Compound & Space group & Functional & Remark & Mixing enthalpy with respect to Pa$\bar{3}$ SnO$_2$ and Pa$\bar{3}$ TiO$_2$ [meV/atom] \\
\hline
Ti3SnO8 & R-3 & LAK & doubtful: it includes the strain energy of another functional's geometry & 5.717 \\
TiSnO4 & P21/c & PBEsol & doubtful: the cell and its end members may not have kept one structure & 5.807 \\